DFT results

crystal & space group & case & functional & remark & result \\
\hline
BaRuO3 & #186 & F_O, 5.56% F & GGA-PBEsol & - & density of electronic states g(E) within roughly 0.4 eV on either side of the Fermi level 0.565 states/eV per atom \\
Ni5GeSi & #123 & - & HSE & - & density of electronic states g(E) within roughly 0.4 eV on either side of the Fermi level 0.194 states/eV per atom \\
ZrMo3S5Te3 & #156 & - & HSE06+D3(BJ) & - & density of electronic states g(E) within roughly 0.4 eV on either side of the Fermi level 0.155 states/eV per atom; electron spin polarization in an energy window around E_F 34.40 %; largest local magnetic moment (spin contribution) 0.338 Bohr magnetons \\
GaSn7Si6Ge10 & #1 & middle pair & LDA & doubtful & density of electronic states g(E) within roughly 0.4 eV on either side of the Fermi level 0.124 states/eV per atom \\
Sc8Te3Se & Amm2 & - & GGA-PBEsol & - & density of electronic states g(E) within roughly 0.4 eV on either side of the Fermi level 0.886 states/eV per atom; energy of mixing ΔE_mix (reference states: Sc2Te and Sc2Se, both in space group I4/mmm) 14.39 meV/atom \\
ordered Hf0.5Zr0.5V2 & #216 & Va_Hf⁰, 24-atom cell & HSEsol+SOC & - & density of electronic states g(E) within roughly 0.4 eV on either side of the Fermi level 0.933 states/eV per atom \\
WAl3 & #25 & W_Al⁰ (site 1 of 3), 32-atom cell & HSE & - & density of electronic states g(E) within roughly 0.4 eV on either side of the Fermi level 0.289 states/eV per atom \\
Ag4Cu2Al7In & #8 & middle pair & r2SCAN+SOC & - & density of electronic states g(E) within roughly 0.4 eV on either side of the Fermi level 0.323 states/eV per atom \\
Sc4CoCu3 & #123 & Zn_Cu (site 1 of 2), 1 in 12 & r²SCAN & - & density of electronic states g(E) within roughly 0.4 eV on either side of the Fermi level 0.651 states/eV per atom; electron spin polarization in an energy window around E_F 2.65 %; largest local magnetic moment (spin contribution) 1.316 Bohr magnetons \\
Nb3Se & Pm-3n & - & rSCAN & - & density of electronic states g(E) within roughly 0.4 eV on either side of the Fermi level 0.520 states/eV per atom \\
TiPt2CuAl2 & #10 & - & HSE & - & density of electronic states g(E) within roughly 0.4 eV on either side of the Fermi level 0.311 states/eV per atom \\
Ag4GaSn & #12 & V_Ga⁰, 24-atom cell & LDA & - & density of electronic states g(E) within roughly 0.4 eV on either side of the Fermi level 0.307 states/eV per atom \\
NbPd9Al2 & #123 & V_Pd⁰ (site 2 of 4), 48-atom cell & r²SCAN & - & density of electronic states g(E) within roughly 0.4 eV on either side of the Fermi level 0.390 states/eV per atom \\
TaIrSi & #11 & - & HSE12s & - & density of electronic states g(E) within roughly 0.4 eV on either side of the Fermi level 0.260 states/eV per atom \\
BaCaZnIn & #216 & Na_Ca, 1 in 8 & rev-vdW-DF2 & doubtful & density of electronic states g(E) within roughly 0.4 eV on either side of the Fermi level 0.753 states/eV per atom \\
Nb5Se4 & I4/m & Li substituting for Nb (7-fold site), 1 in 15 & HISS & - & density of electronic states g(E) within roughly 0.4 eV on either side of the Fermi level 0.318 states/eV per atom \\
Sr5Zn2 & #15 & - & GGA-PBEsol & - & density of electronic states g(E) within roughly 0.4 eV on either side of the Fermi level 1.207 states/eV per atom \\
Mn2Co3Ni3 & #99 & N_i⁰, 32-atom cell & GGA-PBEsol & - & density of electronic states g(E) within roughly 0.4 eV on either side of the Fermi level 1.309 states/eV per atom; electron spin polarization in an energy window around E_F 28.50 %; net μ_spin per cell 30.1 Bohr magnetons; largest local magnetic moment (spin contribution) 2.556 Bohr magnetons \\
PdNi2Si3 & #99 & Al_Si (site 1 of 6), 1 in 24 & HSE & - & density of electronic states g(E) within roughly 0.4 eV on either side of the Fermi level 0.204 states/eV per atom \\
L21 ZrAu2In & - & V_Au⁰, 32-atom cell & r²SCAN & - & density of electronic states g(E) within roughly 0.4 eV on either side of the Fermi level 0.323 states/eV per atom \\
Ni3Zn4 & #176 & In_Zn (next to 9 Ni and 3 Zn), 1 in 16 & r2SCAN+SOC & - & density of electronic states g(E) within roughly 0.4 eV on either side of the Fermi level 0.500 states/eV per atom \\
HfZr2Cu & #123 & Zr_i⁰, 32-atom cell & LDA & - & density of electronic states g(E) within roughly 0.4 eV on either side of the Fermi level 1.009 states/eV per atom \\
Li2MgIr & P-43m & Cd substituting for Mg (next to 4 Ir, 4 Li and 6 Mg), 1 in 8 & LDA & - & density of electronic states g(E) within roughly 0.4 eV on either side of the Fermi level 0.339 states/eV per atom \\
Zr5Ge3 & #193 & Ta_Zr (15-fold site), 10% Ta & r2SCAN+SOC & - & density of electronic states g(E) within roughly 0.4 eV on either side of the Fermi level 0.555 states/eV per atom \\
Ti4N3 & #65 & Mo_Ti (5-fold site), 1 in 16 & HSE & - & density of electronic states g(E) within roughly 0.4 eV on either side of the Fermi level 0.356 states/eV per atom \\
Sc2CoAs & #38 & Zn_As, 1 in 6 & r²SCAN & - & density of electronic states g(E) within roughly 0.4 eV on either side of the Fermi level 0.615 states/eV per atom \\
SnSi7C2Ge6 & #44 & O_i⁰, 32-atom cell & N12 & - & density of electronic states g(E) within roughly 0.4 eV on either side of the Fermi level 0.168 states/eV per atom \\
Ti2CrIr & #123 & Ir_Ti⁰, 32-atom cell & r²SCAN & doubtful: the cells may be in different spin or electronic states, so their differences needn't come from the stated change & density of electronic states g(E) within roughly 0.4 eV on either side of the Fermi level 0.624 states/eV per atom; net μ_spin per cell 6.283 Bohr magnetons \\
CaNiSb2 & #129 & V_Ca⁰, 32-atom cell & HSE03 & - & density of electronic states g(E) within roughly 0.4 eV on either side of the Fermi level 0.453 states/eV per atom \\
TiPt2Al & P4/mmm & neutral Al-on-Ti antisite, under -1% of biaxial strain in the (001) plane, 48-atom cell & MS-B86bl & - & density of electronic states g(E) within roughly 0.4 eV on either side of the Fermi level 0.625 states/eV per atom \\
Ti3Ir2In3 & #189 & Mo_Ti, 1 in 9 & HSE & - & density of electronic states g(E) within roughly 0.4 eV on either side of the Fermi level 0.265 states/eV per atom \\
RuPd3Si4 & #6 & - & revTPSS & - & density of electronic states g(E) within roughly 0.4 eV on either side of the Fermi level 0.284 states/eV per atom \\